Task: estimate the GGA-PBEsol result for MoReS2Se2 in P-6m2.
Answer: density of states within about 0.2 eV of the Fermi level 0.521 states/eV per atom and largest spin moment on one atom 0.000 μB

Task: estimate the GGA-PBEsol result for IrMoO5 in Amm2 (-2.4% biaxial strain in the (001) plane).
Answer: density of states within about 0.2 eV of the Fermi level 0.262 states/eV per atom, energy relative to the unstrained cell 29.78 meV/atom and mean in-plane stress, positive in tension -15.72 GPa

Task: estimate the GGA-PBE result for CuCoAl2 in Fm-3m.
Answer: density of states within about 0.2 eV of the Fermi level 0.532 states/eV per atom, mean Fermi velocity 5.406 10⁵ m/s, shear modulus (Hill average) 63.64 GPa, Young's modulus (Hill average) 166.9 GPa, elastic constant C11 184.8 GPa and elastic constant C12 129.1 GPa

Task: estimate the RPBE result for TaGe in F-43m.
Answer: density of states within about 0.2 eV of the Fermi level 0.846 states/eV per atom, mean Fermi velocity 3.708 10⁵ m/s and elastic constant C44 -12.05 GPa

Task: estimate the r2SCAN meta-GGA result for ordered GaTe0.5S0.5 in P4/mmm (remark: doubtful).
Answer: density of states within about 0.2 eV of the Fermi level 0.370 states/eV per atom and mean Fermi velocity 7.244 10⁵ m/s

Q: What does SCAN give for Li2CuO2 (lithium cuprate) in C2/c (-1% uniaxial strain along [100])?
A: The density of states within about 0.2 eV of the Fermi level is 0.440 states/eV per atom.

Task: estimate the GGA-PBEsol result for ErNbMo4 in F-43m (+2% uniaxial strain along [110]).
Answer: density of states within about 0.2 eV of the Fermi level 1.303 states/eV per atom, spin polarisation near the Fermi level -55.47 %, largest spin moment on one atom 2.684 μB, energy relative to the unstrained cell 2.805 meV/atom and uniaxial stress, positive in tension 2.732 GPa

Task: estimate the DFT-LDA result for LuLaCrGa6 in F-43m.
Answer: density of states within about 0.2 eV of the Fermi level 0.462 states/eV per atom, spin polarisation near the Fermi level 34.94 % and largest spin moment on one atom 2.386 μB

Task: estimate the RPBE result for RuNiBi2 in P-3m1.
Answer: density of states within about 0.2 eV of the Fermi level 0.703 states/eV per atom and mean Fermi velocity 4.975 10⁵ m/s

Task: estimate the GGA-PBE result for GaAl2NAs2 in Imm2.
Answer: density of states within about 0.2 eV of the Fermi level 0.027 states/eV per atom

Q: What does LAK give for LiCu6Cd in P4/mmm?
A: The density of states within about 0.2 eV of the Fermi level is 0.295 states/eV per atom.

Q: What does GGA-PBEsol give for BeReN2 in P6_3/mmc?
A: The density of states within about 0.2 eV of the Fermi level is 0.507 states/eV per atom.

Task: estimate the WC result for romarchite (tin monoxide) (-2.4% biaxial strain in the (001) plane).
Answer: density of states within about 0.2 eV of the Fermi level 0.070 states/eV per atom

Task: estimate the DFT-LDA result for Ni2Ga2N in P4/mmm (on the lattice of Ni2Fe2N).
Answer: density of states within about 0.2 eV of the Fermi level 0.305 states/eV per atom and largest spin moment on one atom 0.000 μB

Task: estimate the GGA-PBE result for TiNiGeSi in Pmn2_1.
Answer: density of states within about 0.2 eV of the Fermi level 0.341 states/eV per atom

Q: What does GGA-PBEsol give for ScNbSi2 in Amm2?
A: The density of states within about 0.2 eV of the Fermi level is 0.708 states/eV per atom and the mean Fermi velocity is 3.255 10⁵ m/s.

Q: What does r2SCAN meta-GGA give for a sheet of Nb2S3Se?
A: The density of states within about 0.2 eV of the Fermi level is 0.714 states/eV per atom.

Q: What does r2SCAN meta-GGA give for Ir2Si in P63/mmc (at 10 GPa)?
A: The density of states within about 0.2 eV of the Fermi level is 0.438 states/eV per atom.

Q: What does GGA-PBEsol give for TiMoS3 in P2_1/m (-2.25% biaxial strain in the (001) plane)?
A: The density of states within about 0.2 eV of the Fermi level is 0.325 states/eV per atom, the energy relative to the unstrained cell is 11.15 meV/atom and the mean in-plane stress, positive in tension is -4.945 GPa.

Q: What does GGA-PBEsol give for ZrMoC2 in P4/mmm (+0.75% uniaxial strain along [001])?
A: The density of states within about 0.2 eV of the Fermi level is 0.420 states/eV per atom, the mean Fermi velocity is 6.311 10⁵ m/s, the energy relative to the unstrained cell is 1.162 meV/atom and the uniaxial stress, positive in tension is 4.326 GPa.

Q: What does r2SCAN meta-GGA give for SnSi3C2Ge2 in Pmm2?
A: The density of states within about 0.2 eV of the Fermi level is 0.251 states/eV per atom.

Q: What does GGA-PBEsol give for ordered Ta0.5Nb0.5N in Pmm2 (+1.5% shear strain between [100] and [001])?
A: The density of states within about 0.2 eV of the Fermi level is 0.068 states/eV per atom, the energy relative to the unstrained cell is 1.844 meV/atom and the shear stress is 3.704 GPa.

Q: What does rev-vdW-DF2 give for CdSiSb2 in R3m?
A: The density of states within about 0.2 eV of the Fermi level is 0.350 states/eV per atom and the mean Fermi velocity is 4.308 10⁵ m/s.

Task: estimate the GGA-PBEsol result for MnNi2Si in Fm-3m.
Answer: density of states within about 0.2 eV of the Fermi level 0.676 states/eV per atom, mean Fermi velocity 3.962 10⁵ m/s, spin polarisation near the Fermi level -30.84 % and largest spin moment on one atom 3.138 μB

Q: What does BLYP give for FeNi in P4/mmm (on the lattice of FePt)?
A: The density of states within about 0.2 eV of the Fermi level is 0.868 states/eV per atom, the spin polarisation near the Fermi level is -58.14 % and the largest spin moment on one atom is 2.900 μB.
Experimentally, unstrained Fe0.5Ni0.5 (alloy, Fm-3m) has an ordered moment of 2.54 μB (single crystal, for Fe, 300 K, disordered, neutron scattering).

Q: What does GGA-PBEsol give for GeSb2SeTe3 in R3m (+1.2% uniaxial strain along [0001]) (remark: doubtful)?
A: The density of states within about 0.2 eV of the Fermi level is 0.236 states/eV per atom.

Q: What does revPBE give for PdPtTe2 in P-3m1 (at 3 GPa)?
A: The density of states within about 0.2 eV of the Fermi level is 0.530 states/eV per atom.

Q: What does r2SCAN meta-GGA give for TaSi3C4 in Pm?
A: The density of states within about 0.2 eV of the Fermi level is 0.200 states/eV per atom.

Q: What does DFT-LDA give for CuC6 in P6/mmm?
A: The density of states within about 0.2 eV of the Fermi level is 0.224 states/eV per atom.

Q: What does WC give for AlNbBi2Cl2 in P2/m?
A: The density of states within about 0.2 eV of the Fermi level is 0.639 states/eV per atom.

Task: estimate the r2SCAN meta-GGA result for Co3Fe2Ni in Pmm2.
Answer: density of states within about 0.2 eV of the Fermi level 0.821 states/eV per atom, spin polarisation near the Fermi level -69.62 % and largest spin moment on one atom 2.865 μB

Q: What does WC give for V2Ni in Fm-3m (at 12 GPa)?
A: The density of states within about 0.2 eV of the Fermi level is 1.747 states/eV per atom and the mean Fermi velocity is 2.529 10⁵ m/s.